Relaxed structures from a DFT study of interstitial N at the C core of the basal 30° Shockley partial in SiC (P63mc)

They can include metastable forms and reference structures, such as a clean host or a free molecule. Learned potentials proposed many of the starting structures, and made any amorphous part.

The defect in the dipole's cell (C448NSi448, charge -2, net moment 1 μB), relaxed in r2SCAN:
897
Lattice="19.1785 -20.1684 -0.681 18.2296 20.1684 0.7312 0 0 12.3107" pbc="T T T"
C 15.387 -0.333 0.032
C 19.05 -2.834 0.141
Si 20.813 -2.2 0.12
C 17.272 -17.958 0.196
Si 20.851 -17.339 0.206
C 15.562 -5.376 0.247
C 20.896 -5.354 0.233
Si 19.102 -4.728 0.215
C 13.736 -2.865 0.22
C 24.431 -2.8 0.178
Si 15.479 -2.22 0.153
Si 26.206 -2.137 0.192
C 10.147 -0.552 0.175
C 15.555 -15.436 0.284
C 20.895 -15.446 0.259
Si 19.122 -14.813 0.263
C 19.145 -12.916 0.291
C 24.509 -12.931 0.327
Si 15.588 -12.289 0.319
Si 20.932 -12.295 0.295
C 15.594 -10.406 0.315
C 20.935 -10.401 0.302
Si 17.37 -9.772 0.295
Si 22.717 -9.766 0.327
C 12.035 -7.896 0.336
C 17.362 -7.881 0.273
C 22.707 -7.862 0.317
Si 15.581 -7.259 0.283
Si 20.918 -7.245 0.279
Si 13.776 -4.753 0.278
Si 24.472 -4.697 0.274
C 13.808 -12.905 0.357
C 10.259 -10.394 0.415
C 26.29 -10.401 0.393
Si 12.038 -9.773 0.362
Si 10.254 -7.282 0.39
Si 26.285 -7.212 0.395
C 10.25 -5.418 0.385
C 26.28 -5.298 0.358
Si 10.237 -2.364 0.357
Si 28.073 -9.768 0.46
C 28.067 -7.852 0.482
Si 8.474 -4.786 0.488
Si 29.896 -4.698 0.544
C 8.463 -2.919 0.534
C 31.673 -5.349 0.598
C 29.94 -2.8 0.603
Si 5.009 -2.226 0.645
C 3.221 -2.849 0.664
Si 31.754 -2.191 0.691
C 5.088 -0.335 0.746
C 31.88 -0.297 0.838
Si 3.342 0.304 0.778
Si 35.423 0.32 0.842
Si 30.143 0.344 0.909
C 3.44 2.196 0.893
C 30.203 2.242 1.023
Si 7.118 2.761 1.026
Si 33.743 2.845 0.962
C 7.111 4.679 1.037
Si 5.325 5.325 0.987
Si 28.481 2.971 1.138
Si 32.02 5.374 1.065
C 10.693 7.22 1.143
Si 7.118 7.858 1.056
C 8.955 2.236 1.242
C 28.492 4.826 1.157
Si 10.697 5.298 1.153
Si 26.711 5.42 1.234
C 26.71 7.295 1.224
Si 12.473 7.852 1.215
Si 28.489 7.905 1.164
C 12.467 9.757 1.222
Si 24.929 10.4 1.217
C 24.931 12.277 1.209
C 24.998 2.252 1.31
Si 12.521 2.787 1.343
C 12.501 4.689 1.26
C 23.183 4.751 1.316
Si 16.072 5.345 1.325
Si 21.403 5.371 1.337
C 16.052 7.245 1.285
C 21.385 7.262 1.305
Si 17.826 7.873 1.303
Si 23.155 7.896 1.278
C 17.819 9.764 1.291
C 23.151 9.773 1.259
Si 14.25 10.39 1.264
Si 19.597 10.397 1.288
C 14.254 12.292 1.283
C 19.604 12.29 1.296
Si 12.474 12.924 1.251
Si 17.829 12.914 1.307
Si 23.16 12.905 1.262
C 17.853 14.803 1.339
C 23.173 14.78 1.295
Si 16.083 15.438 1.34
Si 21.414 15.429 1.333
Si 25.071 0.352 1.431
C 14.345 2.19 1.407
C 19.704 2.214 1.419
Si 17.911 2.833 1.416
Si 23.222 2.864 1.365
C 17.864 4.724 1.353
C 16.131 17.333 1.402
Si 17.924 17.963 1.42
C 23.342 -0.298 1.518
Si 9.107 0.346 1.486
Si 14.461 0.291 1.546
Si 19.795 0.319 1.52
C 18 19.857 1.503
C 12.722 -0.354 1.597
C 18.045 -0.321 1.554
C 19.935 -17.96 1.729
Si 18.173 -17.331 1.743
C 16.384 -2.843 1.702
C 21.729 -2.823 1.683
Si 18.138 -2.209 1.664
Si 23.498 -2.182 1.681
C 18.219 -15.44 1.796
Si 16.451 -14.806 1.823
Si 21.8 -14.816 1.808
C 21.822 -12.915 1.834
Si 18.255 -12.291 1.833
C 18.261 -10.403 1.835
Si 20.04 -9.769 1.836
C 14.701 -7.889 1.831
C 20.03 -7.873 1.819
Si 18.245 -7.252 1.806
C 12.911 -5.402 1.837
C 18.222 -5.365 1.765
C 23.581 -5.334 1.815
Si 16.433 -4.735 1.77
Si 21.78 -4.718 1.766
C 27.206 -2.72 1.813
Si 12.829 -2.237 1.754
C 16.473 -12.913 1.85
Si 12.926 -12.274 1.906
Si 23.613 -12.298 1.86
C 12.929 -10.399 1.895
C 23.612 -10.397 1.874
Si 14.706 -9.773 1.856
Si 25.396 -9.761 1.921
C 9.364 -7.896 1.943
C 25.388 -7.846 1.923
Si 12.921 -7.271 1.863
Si 23.597 -7.231 1.86
Si 11.133 -4.789 1.911
Si 27.191 -4.654 1.903
C 11.113 -2.932 1.892
Si 9.366 -9.77 1.962
Si 7.59 -7.273 2.01
Si 28.966 -7.222 2.038
C 7.593 -5.405 2.034
C 28.976 -5.315 2.052
Si 5.838 -4.748 2.099
Si 7.625 -2.214 2.128
Si 29.052 -2.159 2.143
Si 32.583 -4.721 2.161
C 5.854 -2.862 2.166
C 32.632 -2.824 2.229
Si 2.354 -2.209 2.218
Si 34.433 -2.201 2.268
C 2.424 -0.315 2.3
Si 0.674 0.317 2.321
Si 5.964 0.302 2.322
Si 27.634 0.549 2.344
C 7.643 -0.347 2.385
C 34.519 -0.306 2.369
Si 32.764 0.329 2.403
C 29.274 -0.293 2.453
C 6.116 2.188 2.494
C 32.846 2.219 2.496
Si 4.352 2.824 2.456
C 4.396 4.719 2.507
Si 31.094 2.861 2.564
C 31.127 4.749 2.61
Si 8.016 5.322 2.599
C 8.011 7.236 2.606
C 27.62 2.368 2.701
C 9.822 4.732 2.71
Si 29.372 5.418 2.688
C 29.379 7.294 2.695
Si 9.799 7.854 2.675
C 9.79 9.763 2.691
C 25.817 9.776 2.748
Si 9.836 2.844 2.753
Si 25.852 2.917 2.819
C 25.828 4.789 2.791
Si 13.391 5.329 2.808
Si 24.054 5.396 2.838
C 13.375 7.237 2.77
C 18.721 7.253 2.848
C 24.045 7.28 2.814
Si 15.153 7.865 2.813
Si 20.493 7.882 2.842
Si 25.819 7.904 2.769
C 15.146 9.761 2.809
C 20.486 9.767 2.825
Si 11.572 10.395 2.752
Si 16.926 10.393 2.828
Si 22.263 10.401 2.803
C 11.571 12.305 2.776
C 16.933 12.291 2.841
C 22.267 12.286 2.804
Si 15.155 12.916 2.831
Si 20.497 12.914 2.835
C 11.651 2.194 2.901
C 22.356 2.229 2.922
Si 15.231 2.82 2.94
Si 20.573 2.845 2.943
C 15.19 4.714 2.867
C 20.527 4.734 2.887
Si 18.742 5.358 2.885
C 15.178 14.809 2.863
C 20.517 14.799 2.867
Si 18.752 15.436 2.888
C 18.795 17.329 2.948
C 26.053 -0.247 2.985
Si 22.441 0.334 3.036
C 17.036 2.206 2.965
C 15.385 -0.328 3.108
C 20.696 -0.312 3.078
Si 11.802 0.288 3.124
Si 17.131 0.31 3.073
C 19.047 -2.834 3.218
Si 15.477 -2.216 3.23
Si 20.809 -2.199 3.199
C 10.13 -0.389 3.157
C 17.271 -17.957 3.273
Si 20.839 -17.332 3.284
C 20.889 -15.44 3.336
Si 19.118 -14.81 3.341
C 15.56 -5.374 3.324
C 20.895 -5.354 3.312
Si 19.1 -4.728 3.292
C 13.735 -2.859 3.295
C 24.447 -2.787 3.254
Si 26.234 -2.118 3.276
C 15.555 -15.435 3.361
C 13.808 -12.905 3.434
C 19.143 -12.913 3.368
C 24.503 -12.921 3.405
Si 15.588 -12.287 3.396
Si 20.929 -12.291 3.373
C 15.594 -10.404 3.392
C 20.934 -10.398 3.38
Si 12.037 -9.77 3.439
Si 17.37 -9.771 3.373
Si 22.716 -9.765 3.405
C 12.033 -7.892 3.414
C 17.362 -7.879 3.351
C 22.706 -7.862 3.395
Si 15.58 -7.257 3.36
Si 20.917 -7.245 3.357
C 26.282 -5.297 3.434
Si 13.775 -4.746 3.355
Si 24.478 -4.69 3.351
Si 10.213 -2.234 3.413
C 10.258 -10.391 3.492
C 26.29 -10.397 3.473
Si 28.073 -9.764 3.539
Si 10.252 -7.276 3.469
Si 26.285 -7.211 3.472
C 10.247 -5.414 3.463
C 28.068 -7.85 3.559
Si 8.482 -4.767 3.562
Si 29.894 -4.699 3.627
C 8.475 -2.9 3.619
C 31.673 -5.348 3.677
C 3.213 -2.847 3.744
C 29.936 -2.802 3.693
Si 4.994 -2.212 3.727
Si 31.749 -2.187 3.775
C 5.039 -0.322 3.834
C 31.86 -0.293 3.934
Si 3.312 0.313 3.862
Si 35.425 0.321 3.919
Si 8.637 0.258 3.974
Si 30.103 0.352 4.004
C 3.421 2.206 3.969
Si 33.743 2.846 4.039
C 30.206 2.24 4.107
Si 7.054 2.799 4.069
C 7.09 4.702 4.107
Si 5.309 5.341 4.063
Si 32.021 5.375 4.142
Si 7.116 7.864 4.136
C 8.84 2.162 4.177
Si 28.475 2.927 4.225
C 28.487 4.801 4.239
C 10.701 7.247 4.234
Si 28.489 7.908 4.241
Si 10.715 5.34 4.254
Si 26.713 5.415 4.312
C 26.711 7.293 4.301
Si 12.48 7.864 4.299
C 12.471 9.765 4.301
C 23.151 9.773 4.336
Si 14.252 10.394 4.343
Si 24.928 10.401 4.295
C 24.929 12.278 4.287
Si 12.474 12.925 4.329
Si 23.16 12.911 4.337
C 24.998 2.261 4.384
Si 12.544 2.807 4.436
Si 23.222 2.864 4.439
C 12.511 4.71 4.351
C 17.865 4.725 4.431
C 23.182 4.752 4.392
Si 16.073 5.346 4.405
Si 21.403 5.371 4.413
C 16.053 7.246 4.364
C 21.384 7.263 4.382
Si 17.827 7.874 4.381
Si 23.154 7.896 4.355
C 17.819 9.764 4.369
Si 19.597 10.398 4.366
C 14.256 12.295 4.361
C 19.603 12.29 4.373
Si 17.829 12.915 4.385
C 17.852 14.804 4.417
C 23.173 14.79 4.368
Si 16.083 15.438 4.417
Si 21.412 15.432 4.411
Si 25.11 0.369 4.491
C 14.36 2.199 4.491
C 19.704 2.215 4.497
Si 17.911 2.833 4.495
C 16.132 17.333 4.479
Si 17.924 17.964 4.497
C 18.042 -0.32 4.632
C 23.361 -0.289 4.578
Si 14.469 0.298 4.632
Si 19.792 0.319 4.599
C 18.001 19.859 4.579
Si 18.137 -2.208 4.742
C 12.742 -0.341 4.683
C 19.931 -17.959 4.809
Si 18.17 -17.33 4.823
C 18.222 -5.364 4.842
Si 16.433 -4.734 4.847
Si 21.781 -4.717 4.843
C 16.383 -2.843 4.779
C 21.732 -2.82 4.757
Si 12.828 -2.225 4.827
Si 23.502 -2.174 4.753
C 18.217 -15.439 4.875
Si 16.45 -14.806 4.901
Si 21.795 -14.814 4.886
C 16.472 -12.913 4.928
C 21.819 -12.913 4.912
Si 18.254 -12.29 4.911
Si 23.61 -12.295 4.94
C 18.261 -10.402 4.913
Si 14.705 -9.77 4.934
Si 20.04 -9.769 4.915
C 14.698 -7.885 4.908
C 20.03 -7.872 4.897
Si 12.917 -7.264 4.939
Si 18.245 -7.251 4.884
Si 23.597 -7.231 4.937
C 12.905 -5.392 4.912
C 23.582 -5.334 4.889
C 11.102 -2.891 4.945
C 27.197 -2.73 4.894
Si 12.926 -12.273 4.982
C 12.93 -10.398 4.971
C 23.611 -10.395 4.953
Si 9.367 -9.768 5.039
Si 25.396 -9.759 5.001
C 9.364 -7.894 5.02
C 25.389 -7.845 5.001
Si 11.128 -4.758 4.973
Si 27.188 -4.657 4.981
Si 7.59 -7.27 5.084
Si 28.966 -7.224 5.117
C 7.594 -5.402 5.106
C 28.973 -5.319 5.131
Si 5.836 -4.747 5.174
Si 32.584 -4.722 5.238
C 5.851 -2.863 5.24
Si 7.629 -2.235 5.2
Si 29.022 -2.147 5.222
C 32.637 -2.827 5.305
Si 2.35 -2.208 5.298
Si 34.436 -2.201 5.345
C 7.645 -0.358 5.386
C 2.415 -0.314 5.388
C 34.528 -0.306 5.445
Si 0.668 0.318 5.405
Si 5.946 0.297 5.392
C 29.162 -0.262 5.514
Si 32.776 0.331 5.472
Si 4.339 2.826 5.531
C 6.101 2.189 5.56
C 32.85 2.221 5.574
Si 31.099 2.863 5.638
C 4.391 4.721 5.584
C 9.804 4.67 5.747
C 31.129 4.751 5.687
Si 8.011 5.313 5.669
C 8.013 7.232 5.682
C 27.591 2.371 5.774
Si 9.796 2.736 5.75
Si 29.374 5.421 5.757
C 29.379 7.295 5.769
Si 9.797 7.861 5.756
Si 25.819 7.904 5.845
C 9.788 9.768 5.772
C 25.818 9.775 5.825
Si 11.572 10.397 5.831
Si 25.837 2.928 5.894
C 15.194 4.716 5.949
C 25.823 4.796 5.871
Si 13.397 5.331 5.894
Si 24.051 5.399 5.916
C 13.38 7.239 5.853
C 18.722 7.254 5.926
C 24.043 7.281 5.891
Si 15.156 7.866 5.894
Si 20.494 7.883 5.919
C 15.147 9.762 5.887
C 20.487 9.768 5.903
Si 16.927 10.394 5.906
Si 22.263 10.402 5.88
C 11.571 12.306 5.854
C 16.933 12.291 5.919
C 22.268 12.288 5.88
Si 15.155 12.916 5.91
Si 20.497 12.915 5.912
C 15.179 14.808 5.941
C 20.516 14.799 5.945
C 25.947 -0.285 6.04
C 11.636 2.169 5.957
C 17.039 2.206 6.047
C 22.36 2.229 6
Si 15.236 2.82 6.024
Si 20.576 2.845 6.021
C 20.528 4.734 5.964
Si 18.744 5.358 5.963
Si 18.751 15.436 5.966
C 18.792 17.329 6.027
Si 22.453 0.334 6.105
Si 27.589 0.553 6.138
C 15.389 -0.33 6.191
C 20.704 -0.312 6.153
Si 11.78 0.261 6.199
Si 17.134 0.309 6.155
C 19.049 -2.834 6.295
C 24.431 -2.8 6.333
Si 15.477 -2.217 6.307
Si 20.812 -2.199 6.275
Si 26.206 -2.137 6.347
C 17.272 -17.957 6.354
Si 20.84 -17.334 6.363
C 15.555 -15.435 6.44
C 20.89 -15.442 6.415
Si 19.119 -14.81 6.419
C 19.143 -12.914 6.446
C 17.362 -7.88 6.428
Si 15.58 -7.257 6.437
Si 20.918 -7.245 6.435
C 15.56 -5.375 6.401
C 20.896 -5.354 6.388
Si 13.775 -4.747 6.43
Si 19.101 -4.728 6.369
Si 24.472 -4.696 6.429
C 13.735 -2.861 6.369
C 10.206 -0.467 6.433
C 13.808 -12.905 6.512
C 24.503 -12.924 6.481
Si 15.587 -12.288 6.474
Si 20.929 -12.292 6.451
C 15.594 -10.404 6.469
C 20.934 -10.399 6.459
Si 12.038 -9.771 6.516
Si 17.37 -9.771 6.451
Si 22.716 -9.765 6.484
C 12.034 -7.892 6.49
C 22.706 -7.861 6.473
Si 10.256 -7.272 6.543
C 10.254 -5.405 6.536
C 26.28 -5.297 6.514
Si 10.231 -2.244 6.515
C 10.259 -10.393 6.568
C 26.289 -10.4 6.551
Si 28.072 -9.765 6.619
C 28.067 -7.851 6.639
Si 26.285 -7.211 6.551
Si 8.484 -4.774 6.634
Si 29.896 -4.698 6.7
C 8.482 -2.915 6.688
C 31.674 -5.348 6.754
C 3.215 -2.848 6.821
C 29.94 -2.8 6.759
Si 4.999 -2.22 6.804
Si 31.754 -2.191 6.846
C 5.057 -0.329 6.917
Si 8.662 0.243 6.881
Si 3.323 0.31 6.944
C 31.88 -0.297 6.993
Si 35.423 0.321 7
C 3.424 2.203 7.049
Si 30.143 0.344 7.064
Si 7.051 2.789 7.132
Si 33.743 2.845 7.119
Si 5.308 5.337 7.139
C 8.829 2.139 7.205
C 30.203 2.242 7.178
C 7.088 4.693 7.18
Si 32.02 5.374 7.221
Si 7.116 7.859 7.213
Si 28.481 2.971 7.293
C 28.492 4.826 7.312
Si 10.702 5.301 7.309
C 10.695 7.222 7.302
Si 28.49 7.905 7.318
C 12.504 4.687 7.425
Si 26.711 5.42 7.389
C 16.054 7.246 7.443
C 26.71 7.295 7.379
Si 12.475 7.855 7.375
Si 23.154 7.895 7.433
C 12.467 9.759 7.379
C 17.819 9.764 7.447
C 23.15 9.772 7.413
Si 14.25 10.391 7.42
Si 19.597 10.397 7.444
Si 24.928 10.399 7.371
C 14.254 12.293 7.439
C 24.928 12.276 7.361
Si 12.474 12.924 7.407
Si 23.16 12.909 7.414
C 23.173 14.788 7.444
C 24.998 2.251 7.465
Si 12.523 2.777 7.499
Si 23.222 2.864 7.52
C 17.867 4.725 7.51
C 23.183 4.751 7.471
Si 16.075 5.347 7.484
Si 21.403 5.371 7.492
C 21.385 7.262 7.46
Si 17.828 7.874 7.459
C 19.603 12.29 7.451
Si 17.829 12.914 7.463
C 17.852 14.803 7.495
Si 16.082 15.438 7.496
Si 21.412 15.431 7.488
Si 25.071 0.352 7.586
C 14.351 2.19 7.567
C 19.706 2.215 7.575
Si 17.914 2.833 7.574
C 16.13 17.334 7.558
Si 17.923 17.964 7.577
C 18.049 -0.321 7.709
C 23.341 -0.298 7.673
Si 14.475 0.29 7.718
Si 19.797 0.319 7.676
C 17.999 19.859 7.663
C 21.729 -2.823 7.838
Si 18.139 -2.209 7.819
Si 23.498 -2.182 7.836
C 12.753 -0.359 7.773
C 19.938 -17.961 7.89
Si 18.175 -17.331 7.902
C 18.223 -5.365 7.92
Si 16.434 -4.736 7.924
Si 21.78 -4.718 7.922
C 16.386 -2.845 7.855
Si 12.84 -2.238 7.907
C 18.22 -15.441 7.953
Si 16.452 -14.806 7.979
Si 21.801 -14.819 7.964
C 16.474 -12.914 8.006
C 21.822 -12.918 7.99
Si 18.256 -12.292 7.989
Si 23.612 -12.299 8.018
C 12.93 -10.4 8.048
C 18.261 -10.403 7.991
C 23.612 -10.398 8.031
Si 14.706 -9.773 8.011
Si 20.04 -9.77 7.993
C 14.701 -7.888 7.986
C 20.03 -7.873 7.975
Si 12.921 -7.27 8.016
Si 18.246 -7.252 7.961
Si 23.597 -7.232 8.017
C 12.912 -5.399 7.99
C 23.581 -5.335 7.97
C 11.115 -2.913 8.047
C 27.206 -2.72 7.968
Si 12.926 -12.275 8.06
Si 9.367 -9.772 8.114
Si 25.396 -9.762 8.078
C 9.366 -7.899 8.092
C 25.388 -7.847 8.079
Si 11.135 -4.776 8.059
Si 27.191 -4.654 8.058
Si 7.59 -7.279 8.159
Si 28.966 -7.223 8.194
C 7.595 -5.415 8.177
C 28.976 -5.315 8.208
Si 7.644 -2.251 8.249
Si 5.839 -4.756 8.25
Si 32.582 -4.722 8.317
C 5.861 -2.871 8.315
Si 29.051 -2.159 8.298
C 32.632 -2.824 8.385
Si 2.353 -2.21 8.375
Si 34.432 -2.201 8.425
C 7.717 -0.37 8.367
C 2.427 -0.316 8.469
C 34.519 -0.306 8.526
Si 0.676 0.316 8.485
Si 5.996 0.281 8.465
Si 27.634 0.549 8.499
C 29.273 -0.293 8.608
Si 32.763 0.329 8.559
C 6.116 2.173 8.633
Si 4.352 2.815 8.609
C 32.846 2.219 8.652
Si 31.094 2.861 8.719
C 4.397 4.713 8.662
Si 8.007 5.3 8.744
Si 9.779 2.733 8.795
C 9.799 4.654 8.814
C 31.127 4.749 8.766
Si 29.372 5.418 8.843
C 8.011 7.221 8.759
C 29.379 7.293 8.85
Si 9.796 7.845 8.83
C 9.788 9.758 8.847
C 27.62 2.368 8.856
C 25.828 4.789 8.947
C 13.376 7.231 8.928
Si 25.819 7.904 8.924
C 25.817 9.775 8.902
Si 11.57 10.393 8.909
C 11.57 12.303 8.932
C 11.604 2.121 9.029
Si 25.851 2.917 8.974
C 15.191 4.712 9.024
C 20.528 4.734 9.043
Si 13.39 5.322 8.965
Si 18.744 5.358 9.041
Si 24.054 5.396 8.993
C 18.722 7.254 9.004
C 24.045 7.279 8.969
Si 15.153 7.863 8.971
Si 20.494 7.882 8.997
C 15.145 9.759 8.965
C 20.487 9.767 8.98
Si 16.926 10.393 8.984
Si 22.263 10.4 8.957
C 16.932 12.29 8.997
C 22.267 12.285 8.956
Si 15.154 12.915 8.987
Si 20.497 12.913 8.989
C 15.178 14.808 9.019
C 20.516 14.798 9.022
Si 18.752 15.435 9.043
C 26.053 -0.247 9.14
C 17.038 2.206 9.123
C 22.357 2.229 9.078
Si 15.232 2.817 9.097
Si 20.575 2.845 9.1
C 18.794 17.328 9.104
C 20.698 -0.312 9.234
Si 17.142 0.309 9.232
Si 22.442 0.334 9.191
C 15.405 -0.333 9.269
Si 11.77 0.218 9.263
C 17.272 -17.958 9.43
Si 20.855 -17.34 9.445
Si 19.101 -4.729 9.448
C 19.048 -2.835 9.373
C 24.447 -2.787 9.41
Si 15.484 -2.22 9.386
Si 20.809 -2.2 9.354
Si 26.234 -2.118 9.431
C 15.556 -15.435 9.517
C 20.897 -15.447 9.494
Si 19.123 -14.814 9.498
C 19.145 -12.917 9.524
Si 20.932 -12.296 9.53
C 15.594 -10.406 9.547
C 20.934 -10.402 9.537
Si 17.37 -9.773 9.529
C 17.363 -7.881 9.506
Si 15.582 -7.26 9.515
Si 20.917 -7.246 9.513
C 15.564 -5.378 9.48
C 20.895 -5.355 9.467
Si 13.78 -4.754 9.508
Si 24.478 -4.69 9.507
C 13.744 -2.87 9.45
C 13.809 -12.905 9.589
C 24.506 -12.932 9.559
Si 15.588 -12.289 9.551
C 10.258 -10.393 9.646
C 26.29 -10.404 9.628
Si 12.04 -9.775 9.594
Si 22.716 -9.767 9.561
C 12.038 -7.9 9.568
C 22.706 -7.864 9.551
Si 10.258 -7.292 9.619
Si 26.285 -7.212 9.627
C 10.258 -5.435 9.611
C 26.282 -5.298 9.589
Si 10.248 -2.295 9.599
N 10.234 -0.543 9.567
Si 28.072 -9.769 9.694
C 28.067 -7.853 9.714
Si 8.495 -4.804 9.698
C 8.506 -2.947 9.735
C 31.673 -5.349 9.832
Si 29.894 -4.699 9.783
C 29.936 -2.802 9.849
C 3.217 -2.851 9.895
Si 5.005 -2.23 9.877
Si 31.749 -2.187 9.931
Si 8.688 0.213 9.881
C 5.092 -0.342 9.992
Si 3.348 0.302 10.02
C 31.859 -0.293 10.089
Si 35.426 0.32 10.076
C 3.447 2.194 10.133
Si 30.102 0.352 10.159
Si 7.072 2.763 10.203
Si 33.744 2.845 10.195
Si 5.318 5.326 10.219
C 8.841 2.102 10.256
C 30.205 2.24 10.262
C 7.098 4.676 10.261
Si 32.022 5.374 10.298
Si 7.118 7.853 10.292
Si 28.475 2.927 10.38
C 28.487 4.801 10.394
Si 10.693 5.279 10.39
C 10.691 7.207 10.379
Si 12.471 7.848 10.45
Si 28.489 7.907 10.396
Si 24.928 10.398 10.449
C 24.93 12.275 10.44
C 24.998 2.261 10.539
C 12.498 4.675 10.493
C 23.183 4.752 10.548
Si 26.713 5.414 10.467
C 16.053 7.244 10.519
C 21.385 7.262 10.537
C 26.711 7.292 10.456
Si 17.827 7.873 10.536
Si 23.154 7.895 10.51
C 12.465 9.754 10.456
C 17.819 9.764 10.524
C 23.151 9.772 10.49
Si 14.248 10.388 10.498
Si 19.597 10.397 10.522
C 14.253 12.291 10.517
C 19.604 12.289 10.529
Si 12.473 12.923 10.485
Si 17.829 12.914 10.54
Si 23.16 12.903 10.49
C 23.171 14.778 10.517
Si 25.11 0.369 10.647
C 14.344 2.186 10.638
Si 12.513 2.768 10.571
Si 23.223 2.864 10.595
C 17.865 4.724 10.587
Si 16.073 5.345 10.56
Si 21.404 5.371 10.569
C 17.853 14.803 10.573
Si 16.083 15.438 10.573
Si 21.413 15.428 10.564
C 16.132 17.333 10.635
C 23.361 -0.289 10.734
C 19.705 2.214 10.653
Si 17.912 2.833 10.651
Si 17.925 17.963 10.654
C 18.002 19.857 10.738
C 12.745 -0.368 10.819
C 18.048 -0.322 10.791
Si 14.473 0.287 10.777
Si 19.795 0.319 10.756
C 16.387 -2.846 10.936
C 21.732 -2.82 10.913
Si 18.14 -2.209 10.898
Si 23.502 -2.174 10.908
C 19.939 -17.963 10.965
Si 18.175 -17.333 10.978
C 18.22 -15.442 11.03
Si 21.81 -14.827 11.043
Si 18.246 -7.253 11.039
C 18.223 -5.366 10.998
C 23.582 -5.335 11.045
Si 16.434 -4.737 11.003
Si 21.781 -4.717 10.998
C 27.197 -2.73 11.049
Si 12.84 -2.25 10.983
Si 16.452 -14.807 11.056
C 16.474 -12.914 11.083
C 21.826 -12.923 11.068
Si 12.926 -12.275 11.138
Si 18.256 -12.292 11.066
Si 23.615 -12.303 11.095
C 12.93 -10.4 11.127
C 18.261 -10.404 11.068
C 23.613 -10.4 11.108
Si 14.706 -9.774 11.089
Si 20.04 -9.77 11.07
C 14.703 -7.891 11.064
C 20.03 -7.874 11.053
Si 12.923 -7.276 11.095
Si 23.598 -7.232 11.092
C 12.915 -5.407 11.069
Si 11.136 -4.803 11.129
Si 27.188 -4.658 11.136
C 11.119 -2.95 11.107
Si 9.367 -9.773 11.194
Si 25.396 -9.762 11.155
C 9.366 -7.901 11.174
C 25.388 -7.847 11.156
Si 7.592 -7.278 11.239
Si 28.965 -7.225 11.271
C 7.596 -5.41 11.256
C 28.973 -5.32 11.286
Si 5.827 -4.774 11.327
Si 7.628 -2.354 11.289
C 7.725 -0.524 11.304
Si 32.584 -4.723 11.393
C 5.842 -2.903 11.387
Si 29.022 -2.148 11.377
C 32.637 -2.827 11.46
Si 2.357 -2.212 11.452
Si 34.435 -2.201 11.5
C 2.43 -0.318 11.538
Si 6.044 0.256 11.542
C 34.527 -0.307 11.599
Si 0.678 0.314 11.558
Si 32.776 0.331 11.627
C 29.162 -0.262 11.669
C 6.181 2.15 11.733
C 32.85 2.22 11.729
Si 4.387 2.8 11.698
C 4.412 4.701 11.742
Si 31.099 2.863 11.793
C 31.129 4.751 11.842
Si 8.016 5.29 11.825
C 8.013 7.217 11.837
C 27.591 2.371 11.929
Si 9.779 2.652 11.924
C 9.797 4.625 11.902
Si 29.373 5.421 11.913
C 29.379 7.295 11.924
Si 9.795 7.846 11.905
C 9.788 9.758 11.923
C 8.866 0.009 12.035
Si 25.837 2.928 12.049
C 25.823 4.796 12.026
Si 13.388 5.319 12.037
C 13.375 7.229 12.001
C 24.043 7.281 12.047
Si 15.152 7.862 12.046
Si 25.819 7.903 12.001
C 15.144 9.758 12.042
C 25.817 9.774 11.981
Si 11.57 10.392 11.985
Si 22.264 10.4 12.035
C 11.57 12.302 12.009
C 22.269 12.286 12.036
C 11.625 2.128 12.106
C 15.189 4.711 12.099
C 20.529 4.734 12.12
Si 18.744 5.358 12.118
Si 24.051 5.399 12.071
C 18.722 7.253 12.081
Si 20.494 7.882 12.075
C 20.487 9.767 12.058
Si 16.926 10.392 12.061
C 16.932 12.29 12.074
Si 15.154 12.914 12.065
Si 20.498 12.913 12.068
C 15.179 14.807 12.096
C 20.518 14.798 12.1
Si 18.753 15.435 12.121
C 25.947 -0.285 12.196
C 17.034 2.205 12.199
C 22.36 2.229 12.155
Si 15.227 2.816 12.171
Si 20.576 2.845 12.177
C 18.796 17.328 12.181
C 20.706 -0.312 12.31
Si 11.793 0.235 12.326
Si 17.133 0.308 12.308
Si 22.454 0.334 12.261
Si 27.589 0.553 12.293
